Calculated properties

formula	space group	system	method	remark	formation energy [eV]	experimental value
6R-TaS2	-	neutral vacancy on the S sublattice (site 2 of 4), 24-atom simulation cell, Ta-rich chemical potentials	PET-MAD-S 1.6 (machine-learned potential)	doubtful: it includes the strain energy of another functional's geometry	1.46	-
Ga4AsN3	No. 215	neutral vacancy on the As sublattice, 32-atom supercell, referenced to the pure elements	PBE+D3(BJ)	doubtful: it includes the strain energy of another functional's geometry	0.65	-
Hf5C4N	No. 166	neutral C interstitial, 30-atom supercell, referenced to the pure elements	MACE-MPA-0 (machine-learned potential)	-	3.97	-
wurtzite AlAs	-	neutral H interstitial, 36-atom simulation cell, As-rich chemical potentials	r2SCAN	-	2.04	-
PtCuAl3	No. 156	neutral N interstitial, 30-atom supercell, referenced to the pure elements	PBE	doubtful: it includes the strain energy of another functional's geometry	-0.03	-
Ga4SeS3	No. 156	neutral vacancy on the Se sublattice, (0001) biaxial strain ε = -2.4%, 32-atom cell, relative to the pure elements	PBE+D3(BJ)	-	2.00	-
CsSrGa4H4	No. 10	neutral vacancy on the H sublattice (site 2 of 2), 40-atom supercell, referenced to the pure elements	PBEsol	-	0.68	-
TiTaRu2	Fm-3m	neutral Ta vacancy, 32-atom cell, from the pure elements	PBE	-	1.12	-
BSbO4	No. 82	neutral Li interstitial, 24-atom supercell, referenced to the pure elements	r2SCAN	-	-2.76	-
BiSbTe3	-	neutral Bi vacancy in a sheet, 20-atom cell, from the pure elements	revPBE+D3(BJ)	doubtful: it includes the strain energy of another functional's geometry	2.42	-
K3Ta2NbO9	No. 123	neutral F interstitial, 30-atom supercell, referenced to the pure elements	PBEsol	-	0.81	-
BiSbSe3	-	neutral vacancy on the Se sublattice (next to 3 Bi and 3 Sb) in a sheet, 35-atom supercell, referenced to the pure elements	r2SCAN	-	1.64	-
WMo2S2Se4	-	neutral vacancy on the Mo sublattice (next to 4 S and 2 Se) in a sheet, 27-atom supercell, referenced to the pure elements	PET-OMat-S (machine-learned potential)	-	5.50	-
trigonal Te	No. 152	neutral monovacancy, 27-atom supercell, referenced to the pure elements	r2SCAN	doubtful: it includes the strain energy of another functional's geometry	0.44	Te (P3121): vacancy formation energy = 0.8 eV (single crystal, approximate, from quenched-in acceptor concentration attributed to vacancies, quenching)
GeSi9	No. 160	neutral antisite Si on the Ge sublattice, 40-atom simulation cell, Si-rich chemical potentials	PBEsol	-	0.06	-
NbTi3Si4	No. 47	neutral vacancy on the Nb sublattice, 32-atom supercell, referenced to the pure elements	PBE	-	1.58	-
Ta2W2S7Se	No. 156	neutral antisite Se on the S sublattice (site 3 of 7), 36-atom supercell, referenced to the pure elements	MACE-MPA-0 (machine-learned potential)	doubtful: it includes the strain energy of another functional's geometry	0.39	-
GeSiN2O	No. 8	neutral vacancy on the N sublattice (next to 2 Ge and 1 Si), 30-atom supercell, referenced to the pure elements	LDA	doubtful	4.20	-
MoP	P3m1	neutral P interstitial, 36-atom cell, Mo-rich	PBEsol	-	6.43	-
KSbS2	No. 15	neutral vacancy on the Sb sublattice, 32-atom supercell, referenced to the pure elements	PBE	-	2.35	-
TiSiO4	No. 216	neutral vacancy on the Si sublattice, 24-atom supercell, referenced to the pure elements	MACE-MPA-0 (machine-learned potential)	-	15.85	-
NbSnS2	No. 194	neutral vacancy on the Sn sublattice, 32-atom supercell, referenced to the pure elements	PET-MAD-S 1.6 (machine-learned potential)	-	0.76	-
ScCu2InO4	No. 164	neutral antisite Cu on the In sublattice, (0001) biaxial strain ε = -1%, 32-atom cell, relative to the pure elements	optB88-vdW	doubtful: it includes the strain energy of another functional's geometry	2.43	-
In3GaP3As	R3m	neutral As vacancy, 32-atom cell, from the pure elements	LAK	doubtful: it includes the strain energy of another functional's geometry	2.22	-